DFT results

| Crystal | Symmetry | Case | Functional | Remark | Electronic density of states near the Fermi level (within about 0.2 eV) [states/eV per atom] |
|---|---|---|---|---|---|
| rhombohedral Ta7V6 | R-3m | (10-11)-oriented surface, film thickness 4.3 Å | r²SCAN | - | 1.507 |
| V5Cr4 | I4/mmm | (100) surface, 8.7 Å film | LDA | - | 1.280 |
| tetragonal TaCu5 | P4/mmm | (110)-oriented surface, film thickness 5.7 Å | r²SCAN | doubtful | 0.483 |
| Sc4TiN4 | I4/m | (100) surface, 7.0 Å film | r²SCAN | - | 0.517 |
| Pd7InGe2 | I4/mmm | (100) surface, 4.0 Å film | rev-vdW-DF2 | - | 0.550 |
| FeSi2 | P4/mmm | (101) surface, 9.5 Å film | PBEsol | - | 0.374 |
| orthorhombic Ta3Mo | Pmma | (001)-oriented surface, film thickness 9.2 Å | r2SCAN+SOC | - | 1.050 |
| Zr2WSi2 | P4/mbm | (100) surface, 10.0 Å film | PBEsol | - | 0.794 |